Simulation summary

| crystal | case | method | remark | energy relative to the bulk wurtzite (P63mc) phase and free H2O at 0 K [meV per cation] | energy of the crystal that it was cut from relative to the bulk wurtzite (P63mc) phase [meV per cation] |
|---|---|---|---|---|---|
| unsupported 10-cation-layer (110) film of zinc-blende GaN (space group F-43m) | indexed on a 4.5 × 4.5 × 4.5 Å cell, 2×2 cell, with 6 H2O taken up on each face per 57 Å² cell | r2SCAN on r2SCAN+rVV10 geometries | not checked against measurements | -182.0 | 13.8 |